Simulation summary

Ta diffusion along the (21-31) twin boundary in hcp Ru | r²SCAN (remark: this method missed its lab check) | activation energy for migration of the Ta–vacancy pair on Ru sites along [1̄21̄3̄]: 2.24 eV | migration barrier of the pair of substitutional Ta and a vacancy on Ru sites (in the plane, perpendicular to [-12-1-3]): 2.24 eV